transition-state theory on optB88-vdW//r2SCAN+rVV10 run on amorphous Si3N4 with 4.3 F and 4.3 NH per nm², reaction N-H* + MoCl5 → N-MoCl4* + HCl, 1.16 nm² cell, gas at 10 Pa (remark: r2SCAN+rVV10 missed its lab check on sticking probabilities; its edge-sharing tetrahedra may be unusually reactive; one patch of a glass that a learned potential made; the slab has a lower form) finished: lg(r_net / s⁻¹) per site, competing pathways excluded, T = 150 °C = 1.4, lg(r_net / s⁻¹) per site, competing pathways excluded, T = 250 °C = 1.0, lg(r_net / s⁻¹) per site, competing pathways excluded, T = 350 °C = 0.8, lg(r_net / s⁻¹) per site, competing pathways excluded, T = 450 °C = 0.6